Calculated properties

A Ti atom (bonded to 4 I, and to O of the surface) of intact adsorbed TiI4 on (OH + H)/Si(100)-(2×1) (one pair per dimer, all OH on one side of the row) (areal coverage of 0.85 per square nanometer) was studied in r2SCAN+rVV10 (remark: the surface is metastable, as it has a lower form), where its d_min(Ti–I) equals 2.58 Å, its largest bond length d(Ti–I) equals 2.62 Å, its titanium–oxygen bond distance to the surface equals 2.20 Å and its z − z(top heavy atom of the adsorbate-free surface) equals 2.0 Å.